Relaxed structures from a DFT study of these cases:
- an O vacancy with added H near the interface of amorphous Al2O3 on β-Ga2O3(-201)
- an O vacancy near the interface of amorphous Al2O3 on β-Ga2O3(-201)

They can include metastable forms and reference structures, such as a clean host or a free molecule. Learned potentials proposed many of the starting structures, and made any amorphous part.

A periodic cell (Al48Ga60HO161, charge +3), relaxed in r2SCAN:
270
Lattice="10.5862 0 0 0.3246 10.5813 0 0 0 25.3893" pbc="T T T"
Al 0.431 9.917 0.008
Ga 5.932 8.755 0.099
Ga 3.67 6.736 0.212
Ga 9.993 2.424 0.408
Ga 1.736 4.345 0.401
O 3.402 4.931 0.846
O 5.431 7.034 0.81
O 9.569 0.638 1.038
O 7.613 9.093 0.956
O 6.825 1.63 1.08
O 1.067 2.768 1.093
O 0.384 5.548 1.066
O 6.106 4.139 1.228
O 8.382 6.179 1.157
O 4.687 10.024 1.223
O 3.839 1.963 1.32
O 2.572 7.74 1.292
O 10.453 8.56 1.311
O 1.78 10.471 1.328
O 8.809 3.475 1.405
Ga 7.857 0.141 1.468
Ga 6.373 5.993 2.093
Ga 8.666 7.957 2.102
Ga 4.266 3.87 2.198
Ga 3.163 9.3 2.207
Ga 2.031 1.696 2.317
Ga 1.022 7.222 2.265
Ga 7.242 3.034 2.504
Ga 9.371 5.022 2.519
Ga 4.854 0.853 2.572
Ga 10.889 10.167 2.625
O 7.104 7.447 3.147
O 9.062 9.765 3.121
O 2.742 3.276 3.238
O 4.904 5.391 3.2
O 5.489 2.561 3.33
O 9.868 6.807 3.268
O 3.188 0.437 3.39
O 7.641 4.725 3.37
O 2.054 6.079 3.435
O 4.266 8.248 3.438
O 1.421 8.87 3.445
O 6.486 10.341 3.384
O 0.544 1.167 3.457
O 8.286 1.81 3.529
O 10.505 3.979 3.568
Ga 3.742 6.575 4.03
Ga 5.97 8.612 4.024
Ga 1.626 4.429 4.131
Ga 9.953 2.341 4.188
Ga 7.726 0.218 4.29
Ga 5.353 2.697 5.235
Ga 9.738 6.916 5.183
Ga 3.155 0.558 5.272
Ga 7.534 4.815 5.251
Ga 1.352 8.985 5.313
O 4.908 0.969 5.664
O 7.076 3.099 5.716
O 9.256 5.232 5.715
O 0.844 7.293 5.745
O 3.05 9.441 5.763
O 4.19 3.889 5.937
O 6.378 6.022 5.932
O 3.64 6.651 5.902
O 8.585 8.147 5.888
O 5.861 8.781 5.884
O 10.733 10.219 5.944
O 2.008 1.772 5.975
O 9.824 2.429 6.013
O 1.461 4.53 5.97
O 7.661 0.315 6.061
Ga 0.463 1.177 7.019
Ga 2.648 3.298 7.012
Ga 10.267 4.185 7.03
Ga 4.832 5.424 6.967
Ga 1.875 6.266 7.013
Ga 7.036 7.542 6.958
Ga 4.071 8.38 6.987
Ga 9.22 9.624 7.039
Ga 6.223 10.525 7.03
Ga 8.079 2.089 7.079
O 9.3 0.809 8.022
O 6.509 1.496 8.006
O 0.887 2.929 8.012
O 8.7 3.631 8.018
O 3.093 5.047 8.002
O 0.323 5.697 8.019
O 5.272 7.167 7.976
O 2.505 7.811 7.975
O 7.446 9.259 7.997
O 4.678 9.937 7.969
O 1.525 0.077 8.191
O 3.714 2.204 8.177
O 5.886 4.347 8.184
O 8.082 6.46 8.175
O 10.27 8.537 8.201
Ga 3.206 0.541 8.786
Ga 5.372 2.693 8.811
Ga 7.549 4.82 8.823
Ga 9.758 6.879 8.822
Ga 1.367 8.988 8.804
Ga 9.203 0.909 9.898
Ga 0.789 3.047 9.886
Ga 2.982 5.154 9.886
Ga 5.173 7.259 9.862
Ga 7.352 9.358 9.881
O 0.323 1.348 10.407
O 2.504 3.457 10.394
O 4.686 5.581 10.421
O 6.874 7.671 10.415
O 9.053 9.794 10.407
O 3.117 0.646 10.629
O 8.037 2.119 10.622
O 10.209 4.246 10.625
O 1.819 6.346 10.648
O 3.997 8.45 10.594
O 1.251 9.096 10.645
O 6.184 10.576 10.593
O 5.292 2.781 10.657
O 7.469 4.902 10.675
O 9.661 6.99 10.67
Ga 6.483 1.528 11.637
Ga 4.641 9.983 11.615
Ga 1.356 0.278 11.652
Ga 3.533 2.409 11.676
Ga 8.669 3.658 11.659
Ga 5.701 4.529 11.719
Ga 0.261 5.762 11.687
Ga 7.891 6.622 11.731
Ga 2.458 7.869 11.655
Ga 10.087 8.729 11.683
O 1.992 1.804 12.648
O 10.707 10.281 12.636
O 4.742 1.162 12.703
O 6.935 3.287 12.729
O 4.134 3.952 12.665
O 6.326 6.059 12.712
O 8.53 8.166 12.666
O 2.886 9.604 12.659
O 7.523 0.443 12.823
O 9.718 2.579 12.833
O 1.307 4.669 12.837
O 9.117 5.391 12.779
O 0.692 7.516 12.772
O 5.678 8.902 12.812
O 3.467 6.835 12.927
Ga 9.219 0.901 13.342
Ga 0.827 2.999 13.392
Ga 2.972 5.145 13.448
Ga 7.361 9.347 13.386
Ga 5.158 7.265 13.459
Al 2.815 9.705 14.428
Al 4.688 1.185 14.503
Al 6.891 3.349 14.522
Al 9.148 5.441 14.605
Al 0.588 7.594 14.582
O 4.474 10.13 14.945
O 6.318 1.727 15.003
O 1.312 0.211 15.137
O 8.542 3.817 15.11
O 0.205 5.925 15.104
O 2.197 8.194 15.132
O 9.098 0.963 15.184
O 0.761 2.896 15.223
O 5.675 4.495 15.201
O 7.275 9.458 15.228
O 3.545 2.278 15.338
O 2.894 5.013 15.253
O 8.024 6.632 15.31
O 5.341 7.345 15.303
O 10.013 8.707 15.372
Al 6.437 6.036 15.905
Al 1.886 1.684 15.984
Al 7.335 0.602 16.064
Al 4.08 3.862 16.072
Al 5.588 9.015 16.145
Al 10.523 10.302 16.149
Al 9.664 2.668 16.209
Al 1.373 5.084 16.402
Al 8.487 8.245 16.382
Al 2.392 8.254 16.926
O 5.707 0.082 17.082
O 0.131 1.319 17.12
O 7.99 2.131 17.158
O 10.479 4.127 17.171
O 8.763 10.126 17.193
O 1.554 6.719 17.31
O 6.784 8.031 17.31
O 3.989 9.009 17.25
O 2.656 4.127 17.42
O 6.916 5.207 17.393
O 1.082 9.387 17.427
O 2.643 1.001 17.525
O 5.102 3.457 17.652
O 9.331 7.12 17.669
Al 4.131 0.111 17.886
Al 6.965 3.373 18.083
Al 1.131 0.356 18.235
Al 8.202 5.905 18.341
Al 0.357 7.302 18.577
Al 7.784 0.599 18.691
Al 3.826 4.081 18.697
Al 10.21 4.063 18.889
O 8.461 4.224 18.986
Al 6.663 8.261 19.063
O 6.609 1.916 19.21
O 10.728 5.689 19.538
O 4.372 0.413 19.647
O 2.204 7.843 19.61
O 4.267 5.497 19.662
O 7.525 6.808 19.715
O 4.982 8.307 19.691
O 7.588 9.631 19.658
O 9.129 0.642 19.818
O 0.454 2.836 19.847
O 10.401 8.465 19.825
O 1.164 0.11 19.921
O 3.502 2.929 20.011
Al 3.703 7.113 20.069
Al 5.183 2.044 20.268
Al 9.178 9.477 20.557
Al 10.524 1.254 20.787
Al 1.939 3.045 20.797
Al 1.329 9.002 20.763
Al 4.431 9.668 20.75
O 5.865 3.671 21.059
Al 0.347 5.791 21.277
Al 5.096 5.27 21.353
Al 8.016 6.535 21.387
O 1.685 4.639 21.652
O 4.15 6.843 21.78
O 2.936 9.415 21.76
O 10.495 10.192 21.789
O 1.532 1.796 21.929
O 9.242 5.234 21.874
O 8.611 8.152 21.89
O 5.253 1.461 21.983
O 0.898 7.312 21.982
O 5.598 9.3 22.035
O 6.473 6.213 22.124
O 9.456 2.149 22.219
Al 5.552 3.085 22.784
O 4.325 4.435 22.807
Al 5.511 7.632 22.816
Al 5.903 0.114 22.851
Al 8.87 3.683 22.881
Al 9.474 0.534 23.125
Al 2.67 4.785 23.141
O 7.616 0.48 23.177
Al 3.084 9.409 23.55
Al 1.701 1.776 23.649
O 7.209 3.462 23.65
Al 0.96 7.361 23.719
Al 8.661 8.249 23.68
O 6.931 8.02 23.987
H 7.586 0.082 24.066
O 2.91 0.539 24.142
O 2.056 3.444 24.133
O 2.167 6.12 24.227
O 9.848 6.957 24.213
O 4.247 8.137 24.172
O 0.164 1.131 24.337
O 1.527 8.937 24.262
O 9.576 9.651 24.266
O 5.082 2.417 24.441
O 9.731 4.034 24.439
O 5.827 10.436 24.519
Al 4.293 0.967 25.229
Al 6.49 3.024 25.271
Al 9.562 5.602 25.308

A periodic cell (Al48Ga60HO161, charge +3), relaxed in r2SCAN:
270
Lattice="10.5862 0 0 0.3246 10.5813 0 0 0 25.3893" pbc="T T T"
Al 0.563 9.98 0.095
Ga 3.666 6.691 0.232
Ga 5.919 8.65 0.19
Ga 1.735 4.35 0.41
O 7.122 1.545 0.533
Ga 10.031 2.423 0.454
Ga 8.425 10.569 0.644
O 3.425 4.886 0.842
O 5.444 6.936 0.82
O 1.121 2.754 1.107
O 0.391 5.563 1.067
O 7.576 9.062 1.077
O 4.777 10.012 1.083
O 9.714 0.615 1.192
O 6.184 4.039 1.232
O 8.379 6.178 1.212
O 3.922 1.922 1.318
O 2.588 7.732 1.281
O 10.499 8.598 1.332
O 1.894 10.476 1.342
O 8.875 3.457 1.459
Ga 6.453 5.95 2.13
Ga 4.317 3.813 2.177
Ga 3.187 9.27 2.227
Ga 2.066 1.651 2.333
Ga 1.051 7.215 2.288
Ga 8.692 8.01 2.26
Ga 7.335 3.014 2.519
Ga 9.428 5.015 2.543
Ga 4.91 0.768 2.566
Ga 10.876 10.125 2.711
O 2.809 3.217 3.245
O 4.953 5.327 3.189
O 7.121 7.402 3.209
O 5.589 2.476 3.273
O 9.92 6.775 3.288
O 3.25 0.376 3.369
O 7.683 4.705 3.384
O 2.105 6.029 3.408
O 4.315 8.193 3.394
O 1.505 8.844 3.444
O 9.221 9.53 3.394
O 6.476 10.271 3.427
O 0.611 1.123 3.498
O 8.339 1.765 3.508
O 10.565 3.941 3.566
Ga 3.788 6.524 4.022
Ga 1.683 4.384 4.134
Ga 5.985 8.573 4.073
Ga 7.772 0.149 4.194
Ga 9.992 2.305 4.189
Ga 5.394 2.666 5.208
Ga 9.766 6.903 5.209
Ga 3.184 0.535 5.271
Ga 7.564 4.803 5.271
Ga 1.391 8.962 5.323
O 4.928 0.955 5.654
O 7.109 3.08 5.691
O 9.293 5.205 5.707
O 0.885 7.266 5.73
O 3.096 9.414 5.746
O 4.228 3.86 5.916
O 6.402 6.004 5.942
O 3.674 6.624 5.89
O 8.601 8.097 5.933
O 5.871 8.749 5.914
O 7.684 0.288 6.003
O 2.039 1.75 5.97
O 9.855 2.406 6.009
O 1.5 4.506 5.967
O 10.783 10.193 5.963
Ga 0.49 1.156 7.026
Ga 8.103 2.054 7.047
Ga 2.682 3.275 7.01
Ga 10.29 4.16 7.032
Ga 4.857 5.398 6.969
Ga 1.903 6.244 7.01
Ga 7.056 7.518 6.994
Ga 4.101 8.366 6.999
Ga 9.234 9.613 7.02
Ga 6.258 10.507 7.009
O 9.314 0.79 8.012
O 6.533 1.48 7.986
O 0.91 2.912 8.009
O 8.715 3.604 8.002
O 3.119 5.029 7.997
O 0.344 5.683 8.011
O 5.287 7.145 7.989
O 2.522 7.799 7.966
O 7.464 9.251 7.999
O 4.705 9.93 7.967
O 1.554 0.061 8.194
O 3.738 2.189 8.18
O 5.909 4.323 8.184
O 8.102 6.429 8.193
O 10.287 8.523 8.196
Ga 3.233 0.526 8.794
Ga 5.399 2.668 8.813
Ga 7.573 4.786 8.832
Ga 9.778 6.866 8.824
Ga 1.381 8.975 8.804
Ga 9.198 0.91 9.889
Ga 0.788 3.045 9.886
Ga 2.985 5.151 9.887
Ga 5.176 7.256 9.875
Ga 7.35 9.364 9.882
O 0.318 1.346 10.399
O 2.503 3.456 10.392
O 4.686 5.577 10.424
O 6.876 7.675 10.416
O 9.051 9.797 10.405
O 5.853 -0.001 10.594
O 3.116 0.646 10.634
O 8.03 2.12 10.617
O 10.205 4.247 10.621
O 1.819 6.346 10.646
O 3.997 8.451 10.599
O 1.251 9.096 10.644
O 5.291 2.778 10.658
O 7.468 4.899 10.68
O 9.663 6.993 10.671
Ga 1.349 0.28 11.65
Ga 6.478 1.53 11.645
Ga 4.638 9.987 11.627
Ga 3.528 2.412 11.68
Ga 8.663 3.659 11.664
Ga 5.695 4.529 11.725
Ga 0.256 5.766 11.69
Ga 7.888 6.628 11.733
Ga 2.452 7.872 11.661
Ga 10.081 8.735 11.683
O 1.98 1.81 12.648
O 10.7 10.286 12.638
O 4.732 1.167 12.709
O 6.925 3.289 12.732
O 4.123 3.958 12.668
O 6.319 6.065 12.713
O 8.525 8.172 12.672
O 2.876 9.608 12.664
O 7.516 0.444 12.826
O 9.709 2.578 12.829
O 1.298 4.675 12.841
O 9.112 5.402 12.778
O 0.682 7.525 12.776
O 5.677 8.908 12.821
O 3.459 6.841 12.932
Ga 9.209 0.902 13.351
Ga 0.814 3.005 13.395
Ga 7.358 9.351 13.408
Ga 2.961 5.152 13.458
Ga 5.151 7.272 13.463
Al 2.79 9.718 14.433
Al 4.668 1.197 14.511
Al 6.876 3.362 14.528
Al 9.129 5.467 14.605
Al 0.555 7.621 14.588
O 4.449 10.141 14.946
O 6.295 1.742 15.005
O 1.288 0.224 15.149
O 8.528 3.845 15.095
O 10.768 5.954 15.114
O 2.163 8.212 15.14
O 9.073 0.972 15.19
O 0.731 2.907 15.224
O 5.654 4.507 15.206
O 3.522 2.296 15.344
O 2.871 5.037 15.265
O 8.003 6.654 15.318
O 5.322 7.36 15.309
O 7.259 9.474 15.251
O 9.981 8.733 15.39
Al 6.416 6.049 15.905
Al 1.859 1.704 15.986
Al 7.306 0.642 16.097
Al 4.055 3.882 16.082
Al 9.636 2.702 16.213
Al 5.559 9.034 16.153
Al 10.49 10.33 16.16
Al 1.346 5.132 16.428
Al 8.45 8.27 16.402
Al 2.346 8.277 16.933
O 5.66 0.107 17.073
O 0.098 1.344 17.128
O 7.974 2.2 17.122
O 10.457 4.157 17.18
O 8.724 10.172 17.233
O 1.504 6.758 17.347
O 6.742 8.06 17.333
O 3.944 9.03 17.257
O 2.629 4.157 17.43
O 6.895 5.233 17.395
O 2.61 1.026 17.528
O 1.035 9.407 17.452
O 5.078 3.486 17.673
O 9.286 7.173 17.703
Al 4.093 0.13 17.883
Al 6.955 3.397 18.08
Al 1.098 0.385 18.237
Al 8.165 5.943 18.357
Al 0.304 7.401 18.638
Al 3.796 4.116 18.705
Al 7.779 0.567 18.764
Al 10.178 4.106 18.897
O 8.43 4.259 18.999
Al 6.606 8.275 19.088
O 6.607 1.92 19.192
O 4.339 0.439 19.648
O 10.671 5.739 19.555
O 2.097 7.882 19.648
O 4.184 5.545 19.674
O 7.446 6.805 19.738
O 4.907 8.326 19.706
O 7.515 9.643 19.708
O 1.147 0.157 19.921
O 9.1 0.662 19.915
O 0.41 2.874 19.867
O 10.29 8.55 19.908
O 3.471 2.95 20.008
Al 3.606 7.154 20.094
Al 5.171 2.069 20.231
Al 4.358 9.698 20.747
Al 10.532 1.27 20.811
Al 1.909 3.085 20.788
Al 1.232 9.074 20.802
Al 9.042 9.56 20.775
O 5.811 3.721 21.005
Al 5.036 5.309 21.338
Al 0.301 5.823 21.289
Al 7.964 6.495 21.398
O 1.643 4.668 21.653
O 4.078 6.868 21.807
O 2.881 9.432 21.761
O 5.336 1.477 21.947
O 1.514 1.835 21.926
O 9.211 5.226 21.885
O 8.615 8.044 21.933
O 10.63 10.188 21.893
O 0.869 7.305 22.033
O 5.49 9.313 22.061
O 6.409 6.237 22.153
O 9.44 2.165 22.303
O 8.146 10.528 22.399
Al 6.132 0.067 22.586
Al 5.521 3.112 22.724
O 4.275 4.443 22.774
Al 5.446 7.656 22.824
Al 8.869 3.719 22.899
Al 9.386 0.528 23.09
Al 2.63 4.812 23.133
Al 3.052 9.418 23.531
Al 1.658 1.795 23.64
O 7.178 3.499 23.557
Al 8.576 8.352 23.668
Al 0.927 7.378 23.755
O 6.863 8.086 24.023
O 2.909 0.554 24.11
O 2.014 3.465 24.13
O 4.239 8.191 24.217
O 2.158 6.139 24.255
O 9.803 7.088 24.281
O 1.478 8.978 24.264
O 5.715 0.06 24.368
O 0.141 1.133 24.379
O 5.038 2.506 24.418
O 9.683 4.105 24.469
O 9.374 9.834 24.47
H 6.35 0.655 24.853
Al 4.265 1.039 25.159
Al 6.52 3.075 25.17
Al 9.545 5.679 25.33

A periodic cell (Al48Ga60HO161, charge +3), relaxed in r2SCAN:
270
Lattice="10.5862 0 0 0.3246 10.5813 0 0 0 25.3893" pbc="T T T"
Al 0.464 9.981 0.076
Ga 5.932 8.693 0.16
Ga 3.671 6.705 0.255
Ga 7.8 0.098 0.405
Ga 1.724 4.342 0.432
Ga 10.012 2.342 0.546
O 7.079 1.781 0.754
O 3.419 4.892 0.834
O 5.438 6.977 0.821
O 9.528 0.583 1.112
O 1.116 2.735 1.1
O 0.419 5.587 1.074
O 7.56 9.104 1.068
O 4.736 10.001 1.097
O 6.143 4.175 1.222
O 8.39 6.219 1.207
O 3.993 1.931 1.276
O 2.569 7.749 1.269
O 10.469 8.594 1.317
O 1.813 10.495 1.332
O 8.919 3.522 1.444
Ga 6.438 5.985 2.136
Ga 4.319 3.845 2.199
Ga 8.68 8.066 2.227
Ga 3.161 9.293 2.205
Ga 2.054 1.649 2.328
Ga 1.037 7.23 2.285
Ga 7.35 2.985 2.445
Ga 4.902 0.812 2.572
Ga 9.41 5.049 2.565
Ga 10.826 10.142 2.672
O 2.795 3.23 3.218
O 4.933 5.367 3.204
O 7.118 7.433 3.201
O 5.582 2.528 3.271
O 9.913 6.795 3.287
O 3.228 0.408 3.354
O 7.667 4.703 3.363
O 2.098 6.05 3.41
O 4.292 8.229 3.396
O 1.484 8.87 3.423
O 9.222 9.525 3.427
O 6.463 10.306 3.422
O 0.563 1.144 3.455
O 8.336 1.799 3.525
O 10.563 3.963 3.568
Ga 3.772 6.561 4.027
Ga 1.681 4.402 4.128
Ga 5.973 8.602 4.053
Ga 7.772 0.171 4.175
Ga 9.984 2.332 4.197
Ga 5.395 2.685 5.197
Ga 7.556 4.809 5.245
Ga 9.759 6.917 5.199
Ga 3.176 0.548 5.264
Ga 1.376 8.981 5.297
O 4.918 0.973 5.643
O 7.1 3.096 5.707
O 9.282 5.217 5.701
O 0.877 7.286 5.728
O 3.081 9.429 5.739
O 4.22 3.871 5.911
O 6.396 6.008 5.935
O 3.664 6.642 5.894
O 8.596 8.102 5.937
O 5.862 8.761 5.902
O 7.676 0.299 5.991
O 2.027 1.764 5.957
O 9.852 2.422 6.015
O 1.497 4.52 5.962
O 10.778 10.208 5.961
Ga 0.485 1.166 7.021
Ga 8.096 2.062 7.044
Ga 2.675 3.286 7.001
Ga 10.281 4.172 7.027
Ga 4.853 5.406 6.96
Ga 1.896 6.259 7.004
Ga 7.049 7.524 6.98
Ga 4.092 8.376 6.989
Ga 9.226 9.622 7.006
Ga 6.253 10.515 6.993
O 9.306 0.796 8.008
O 6.527 1.482 7.983
O 0.908 2.92 8.005
O 8.714 3.608 8.008
O 3.113 5.037 7.993
O 0.337 5.692 8.004
O 5.283 7.153 7.981
O 2.519 7.808 7.967
O 7.456 9.258 7.99
O 4.7 9.94 7.955
O 1.547 0.073 8.193
O 3.729 2.197 8.175
O 5.899 4.332 8.185
O 8.091 6.438 8.192
O 10.276 8.535 8.195
Ga 3.229 0.532 8.785
Ga 5.393 2.673 8.803
Ga 7.566 4.792 8.823
Ga 9.769 6.875 8.813
Ga 1.373 8.984 8.793
Ga 9.197 0.904 9.882
Ga 0.79 3.039 9.879
Ga 2.986 5.144 9.879
Ga 5.177 7.25 9.863
Ga 7.349 9.358 9.869
O 0.316 1.342 10.4
O 2.502 3.452 10.394
O 4.685 5.574 10.424
O 6.874 7.672 10.416
O 9.047 9.793 10.406
O 3.117 0.64 10.629
O 8.033 2.111 10.619
O 10.208 4.237 10.621
O 1.82 6.335 10.643
O 3.998 8.442 10.595
O 1.25 9.089 10.637
O 6.179 10.572 10.592
O 5.29 2.772 10.653
O 7.468 4.891 10.676
O 9.662 6.984 10.665
Ga 1.349 0.271 11.642
Ga 6.479 1.521 11.637
Ga 2.454 7.862 11.648
Ga 4.638 9.977 11.616
Ga 3.529 2.403 11.675
Ga 8.665 3.65 11.656
Ga 5.697 4.519 11.717
Ga 0.258 5.755 11.682
Ga 7.89 6.617 11.724
Ga 10.082 8.725 11.673
O 1.983 1.796 12.648
O 10.702 10.273 12.635
O 4.733 1.155 12.706
O 6.925 3.277 12.729
O 4.127 3.947 12.668
O 6.324 6.052 12.711
O 8.529 8.158 12.668
O 2.876 9.596 12.655
O 7.514 0.437 12.827
O 9.709 2.571 12.831
O 1.298 4.665 12.843
O 9.112 5.388 12.776
O 0.682 7.51 12.768
O 5.674 8.899 12.817
O 3.458 6.83 12.929
Ga 9.211 0.892 13.341
Ga 0.817 2.993 13.391
Ga 5.152 7.258 13.449
Ga 7.359 9.339 13.39
Ga 2.963 5.14 13.454
Al 2.792 9.695 14.422
Al 4.67 1.177 14.505
Al 6.877 3.341 14.521
Al 9.131 5.44 14.6
Al 0.557 7.593 14.575
O 4.449 10.12 14.943
O 6.298 1.722 15.008
O 8.527 3.819 15.102
O 0.183 5.928 15.113
O 2.167 8.185 15.126
O 1.29 0.192 15.151
O 9.079 0.955 15.184
O 0.737 2.881 15.223
O 5.656 4.483 15.208
O 7.263 9.45 15.237
O 3.525 2.272 15.342
O 2.874 5.014 15.264
O 8.009 6.628 15.319
O 5.326 7.336 15.298
O 9.988 8.704 15.382
Al 6.419 6.027 15.901
Al 1.865 1.675 15.982
Al 7.311 0.608 16.081
Al 4.058 3.857 16.076
Al 5.564 9.006 16.136
Al 9.645 2.671 16.209
Al 10.492 10.303 16.15
Al 1.349 5.103 16.424
Al 8.455 8.244 16.386
Al 2.356 8.242 16.913
O 5.666 0.07 17.068
O 0.111 1.308 17.127
O 7.988 2.158 17.14
O 10.462 4.125 17.182
O 3.951 8.989 17.247
O 8.741 10.143 17.211
O 1.512 6.731 17.339
O 6.75 8.028 17.317
O 2.634 4.126 17.428
O 6.896 5.205 17.393
O 2.62 0.986 17.519
O 1.038 9.358 17.456
O 5.084 3.45 17.673
O 9.281 7.158 17.708
Al 4.099 0.084 17.876
Al 6.96 3.371 18.075
Al 1.113 0.341 18.228
Al 8.159 5.925 18.356
Al 0.31 7.402 18.615
Al 7.816 0.568 18.734
Al 3.798 4.07 18.704
Al 10.185 4.09 18.9
O 8.434 4.247 19.007
Al 6.628 8.276 19.067
O 6.623 1.898 19.194
O 10.691 5.73 19.533
O 4.353 0.401 19.639
O 4.204 5.504 19.668
O 7.417 6.78 19.746
O 2.128 7.843 19.662
O 4.938 8.325 19.694
O 7.554 9.632 19.665
O 1.193 0.125 19.915
O 9.141 0.659 19.884
O 0.419 2.858 19.881
O 10.311 8.533 19.913
O 3.473 2.914 20.021
Al 3.657 7.138 20.07
Al 5.18 1.985 20.216
Al 10.581 1.224 20.785
Al 1.913 3.072 20.808
Al 1.265 9.039 20.812
Al 9.047 9.569 20.765
Al 4.419 9.68 20.782
O 5.792 3.644 21.034
Al 5.042 5.259 21.323
Al 0.349 5.865 21.253
Al 7.987 6.489 21.384
O 1.641 4.67 21.654
O 9.261 5.251 21.849
O 4.191 6.845 21.773
O 2.925 9.415 21.776
O 8.612 8.036 21.922
O 10.65 10.198 21.874
O 5.304 1.377 21.954
O 1.509 1.831 21.959
O 0.902 7.337 22.026
O 5.564 9.266 22.076
O 6.481 6.077 22.241
O 9.388 2.182 22.347
O 8.154 10.547 22.321
Al 6.161 0.02 22.724
Al 5.349 3.011 22.673
O 4.231 4.416 22.755
Al 9.021 3.781 22.883
Al 5.478 7.625 22.852
Al 9.386 0.52 23.068
Al 2.593 4.796 23.155
H 6.877 4.788 23.29
O 7.134 3.845 23.569
Al 3.065 9.422 23.555
Al 1.694 1.757 23.686
Al 8.587 8.311 23.666
Al 0.947 7.393 23.756
O 6.89 7.986 24.022
O 3 0.547 24.123
O 2.014 3.448 24.146
O 2.163 6.148 24.238
O 4.243 8.171 24.2
O 9.828 7.09 24.27
O 1.468 9 24.262
O 0.151 1.102 24.375
O 5.11 2.467 24.357
O 9.708 4.174 24.45
O 9.323 9.832 24.413
O 6.232 10.567 24.508
Al 4.437 0.937 25.175
Al 6.435 3.164 25.225
Al 9.571 5.705 25.357
